Computed values

compound, space group, case, method, remark, result, experiment
ZrHfSr2O6, Fm-3m, -, WC, -, hole mass (harmonic mean over directions) 1.216 m_e, -
Ca2AlTaO6, P4/mmm, -, DFT (PBE), -, hole mass (harmonic mean over directions) 1.202 m_e, -
Li2Bi2Se3S, Imm2, -, DFT (PBE), -, hole mass (harmonic mean over directions) 0.142 m_e, -
GaScO3, P6_3/mmc, +2% biaxial strain in the (0001) plane, GLLB-SC, -, hole mass (harmonic mean over directions) 1.307 m_e, -
AlN, Fm-3m, at 6 GPa, PW91, -, hole mass (harmonic mean over directions) 0.584 m_e, -
TaGaC2, P6_3mc, -, DFT (PBEsol), -, hole mass (harmonic mean over directions) 0.975 m_e, -
NbTaYLaO8, P2, -, DFT (PBEsol), -, hole mass (harmonic mean over directions) 1.855 m_e, -
TaCu3As2I2, Cmm2, -1.5% biaxial strain in the (010) plane, DFT (PBEsol), -, "hole mass (harmonic mean over directions) 0.410 m_e; energy relative to the unstrained cell 2.957 meV/atom; mean in-plane stress, positive in tension -1.293 GPa", -
Al4PAs2Sb, Pm, -, r2SCAN meta-GGA, -, hole mass (harmonic mean over directions) 0.370 m_e, -
PbHfSr2O6, Fm-3m, -, optB88-vdW, -, hole mass (harmonic mean over directions) 1.295 m_e, -
PbCsCl2Br perovskite, P4/mmm, -, SCAN, -, hole mass (harmonic mean over directions) 0.178 m_e, -
Hf3ZrSe8, C2/m, +1% biaxial strain in the (100) plane, r2SCAN+rVV10, -, hole mass (harmonic mean over directions) 0.559 m_e, -
Si2GeO6, C2, -, DFT (PBE), doubtful, hole mass (harmonic mean over directions) 3.422 m_e, -
ZnHgMgTe3, Imm2, +1% uniaxial strain along [010], PBEsol+U, -, hole mass (harmonic mean over directions) 0.171 m_e, -
YNaGe2O6, P4/mmm, -, DFT (PBEsol), -, hole mass (harmonic mean over directions) 1.802 m_e, -
Ge3Si3N8, C2, -, DFT-LDA, doubtful, hole mass (harmonic mean over directions) 1.374 m_e, -
alpha-AlF3, R-3c, -, DFT (PBE), doubtful, hole mass (harmonic mean over directions) 3.256 m_e, -
CuKH2Te2, Pm, on the lattice of KNaH2Te2, LDA+U, -, hole mass (harmonic mean over directions) 0.594 m_e, -
4H-Si, -, +3% biaxial strain in the (11-20) plane, DFT (PBE), -, "hole mass (harmonic mean over directions) 0.259 m_e; energy relative to the unstrained cell 22.26 meV/atom; mean in-plane stress, positive in tension 5.658 GPa", unstrained Si (Fd-3m): hole mass = 0.49 m_e (300 K)
Bi2Na2S3Te, Cm, -0.8% uniaxial strain along [100], PBEsol+D3, -, hole mass (harmonic mean over directions) 0.722 m_e, -
Al2YLaO6, P-3m1, -, DFT (PBEsol), -, hole mass (harmonic mean over directions) 1.624 m_e, -
Al4Se3S, P3m1, -, PBE+D3(BJ), -, hole mass (harmonic mean over directions) 0.462 m_e; shear modulus (Hill average) 18.82 GPa; Young's modulus (Hill average) 47.12 GPa; elastic constant C11 96.56 GPa; elastic constant C12 25.74 GPa, -
Ba2ScNbO6, Pmm2, -1.2% biaxial strain in the (010) plane, r2SCAN meta-GGA, -, "hole mass (harmonic mean over directions) 1.653 m_e; energy relative to the unstrained cell 4.076 meV/atom; mean in-plane stress, positive in tension -3.613 GPa", -
SiC, P6_3/mmc, on the lattice of GeC, rev-vdW-DF2, doubtful, hole mass (harmonic mean over directions) 0.556 m_e, "unstrained SiC (α, hexagonal, P63mc): hole mass = 1 m_e"